Calculated properties

With HSE06, on the structure from r²SCAN+U, of the electrons alone, at long wavelengths, we obtain for CrVO4-type VPO4 (Cmcm) a HSE06 refractive index of 1.861 and a birefringence at the HSE06 level of 0.143.
In the lab, GaAs (F-43m) shows a thermal conductivity of 46 W/(m K) (typical value). Calculations on ZB GaAs with Boltzmann equation in r²SCAN+rVV10 yield a wave-like tunneling fraction of the lattice thermal conductivity at 300 K from the Boltzmann transport equation with r2SCAN of 0.32 %, a highest-to-lowest directional ratio of lattice thermal conductivity κ_l at 300 K obtained by solving the BTE with r2SCAN force constants of 1.00, a lowest directional κ_L at 300 K (r2SCAN, phonon BTE) of 45.97 W m⁻¹ K⁻¹, a mean ratio of phonon line width to phonon frequency at 300 K (DFT-BTE, r2SCAN) of 0.52 % and an average κ_L at 300 K (BTE, r2SCAN) of 45.97 W m⁻¹ K⁻¹.
Calculations on NbAs (110) (I4_1md) with r²SCAN yield a surface energy per unit area of 1.98 J/m².
Calculations on La3CuCl3 (Pm-3m) with r²SCAN+rVV10 yield a volume of 29.0 Å³/atom.
Calculations on Sm3Ir3Zn (Cmcm) with r²SCAN (remark: 4f moments left out) yield a magnetic moment per atom of 0.00 μB/atom.
Calculations on Zn2Ti3O8 (P6_3mc) with r²SCANh yield a magnetic moment per atom of 0.00 μB/atom.
With r²SCAN, we obtain for In2AlP3 (I-4m2) a bulk modulus B of 75 GPa.
With r²SCAN+rVV10, we obtain for La3Bi2Se (P-3m1) a magnetic moment per atom of 0.00 μB/atom.